DFT results

HSE03 run on Li4CdP2 (R-3m), neutral Li vacancy (6-fold site), 28-atom cell (remark: doubtful) finished: net μ_spin per cell = 0.500 μB, largest on-site spin moment = 0.074 μB
PBEsol run on SrNa2O2 (P-3m1, trigonal), neutral point defect Va_Na, 45-atom cell finished: net μ_spin per cell = 1 μB, largest on-site spin moment = 0.106 μB
PBEsol run on nickel tantalate (P42/mnm, tetragonal), point defect C_Ni, 1 in 4 finished: net μ_spin per cell = 6 μB, largest on-site spin moment = 1.580 μB
r2SCAN+rVV10 run on wolframite-type MgWO4 (P2/c), P substituting for O (next to 1 W), 1 in 16 finished: net μ_spin per cell = 1 μB, largest on-site spin moment = 0.367 μB
r²SCAN run on magnesium cyanamide (P63/mmc, hexagonal), point defect Sb_Mg, 1 in 18 finished: net μ_spin per cell = 1 μB, largest on-site spin moment = 0.312 μB
PBEsol run on MnYGeO5 (P-1, triclinic), neutral point defect Mn_Ge, 32-atom cell finished: net μ_spin per cell = 5 μB, largest on-site spin moment = 3.237 μB
HSE06 run on MoHfO4 (Cmmm, orthorhombic), neutral point defect Va_Hf, 24-atom cell finished: net μ_spin per cell = 4 μB, largest on-site spin moment = 0.719 μB
HLE17 run on MnRb3H5 (I4/mcm, tetragonal), neutral point defect Va_Mn, 36-atom cell (remark: not the ground state; doubtful: the run may have ended in a false, metastable or unconverged electronic or spin state) finished: net μ_spin per cell = 3 μB, largest on-site spin moment = 4.443 μB
TASK run on WO3 (P63/mcm), P substituting for O (next to 1 W), 1 in 18 finished: net μ_spin per cell = 1 μB, largest on-site spin moment = 0.388 μB
r²SCAN run on ZrMoO4 (I41/amd), V substituting for Zr, 1 in 4 finished: net μ_spin per cell = 9 μB, largest on-site spin moment = 1.618 μB
LDA run on B1 aluminum nitride, point defect Cl_N, 12.5% Cl (remark: doubtful) finished: net μ_spin per cell = 0.000 μB
PBEsol run on Ba5SSe4 (Immm, orthorhombic), point defect P_Se (site 2 of 2), 1 in 20 finished: net μ_spin per cell = 1 μB, largest on-site spin moment = 0.626 μB
r²SCAN run on Mn3Sn2S2 (R-3m), neutral S vacancy, 28-atom cell (remark: doubtful: the moment doesn't fit the electron count, so bands are partly filled on this k-mesh) finished: net μ_spin per cell = 27.38 μB, largest on-site spin moment = 2.854 μB
OFR2 run on C15 Co2Nb (Fd-3m, cubic), point defect Ir_Nb, 1 in 8 (remark: doubtful) finished: net μ_spin per cell = 7.153 μB, largest on-site spin moment = 0.565 μB
r²SCAN run on SnPb6Se2Te5 (I4mm, tetragonal), point defect As_Te (site 1 of 5), 20% As (remark: doubtful) finished: net μ_spin per cell = 0.229 μB, largest on-site spin moment = 0.143 μB
PBEsol run on GaTlK2F6 (R-3, rhombohedral), point defect O_F, 1 in 18 finished: net μ_spin per cell = 1 μB, largest on-site spin moment = 0.380 μB
r²SCAN run on ZnGdCsTe3 (Cmcm, orthorhombic), point defect I_Te (4-fold site), 1 in 18 (remark: doubtful) finished: net μ_spin per cell = 42.53 μB, largest on-site spin moment = 7.086 μB
r2SCAN+rVV10 run on magnesium acetylide (P42/mnm, tetragonal), point defect Au_Mg, 1 in 16 finished: net μ_spin per cell = 1 μB, largest on-site spin moment = 0.367 μB
WC run on NbAlMg4O8 (F-43m, cubic), neutral point defect Va_Mg, 56-atom cell finished: net μ_spin per cell = 2 μB, largest on-site spin moment = 0.493 μB
r²SCAN run on barium pentatitanate (P21/c, monoclinic), neutral point defect Va_Ba, 68-atom cell (remark: doubtful) finished: net μ_spin per cell = 2 μB
PBEsol run on AcOH (R-3m), neutral Ac interstitial, 24-atom cell (remark: doubtful) finished: net μ_spin per cell = 0.106 μB, largest on-site spin moment = 0.002 μB
r2SCAN+rVV10 run on Sc7CoBr12 (R-3), Se substituting for Br (site 1 of 2), 4.17% Se finished: net μ_spin per cell = 1 μB, largest on-site spin moment = 0.257 μB
PBE0-1/3 run on Al3In5As8 (R3m, rhombohedral), point defect Sn_Al (site 1 of 3), 1 in 9 (remark: doubtful) finished: net μ_spin per cell = 0.500 μB, largest on-site spin moment = 0.045 μB
HSE06 run on HgMnTe2 (R-3m, rhombohedral), point defect Ga_Hg, 1 in 7 finished: net μ_spin per cell = 23.81 μB, largest on-site spin moment = 4.098 μB